Simulation summary

Within LAK on r²SCAN geometries, an O atom (bonded to 2 In and 1 Zn at 1.89 to 2.12 Å) in underdense amorphous InGaZnO4 of density 4.75 g/cm³ (defect-free, quenched sample 4) (remark: such values missed their lab check; a learned potential made the glass) is found to have a nuclear quadrupole coupling constant C_Q of ¹⁷O of 4.94 MHz.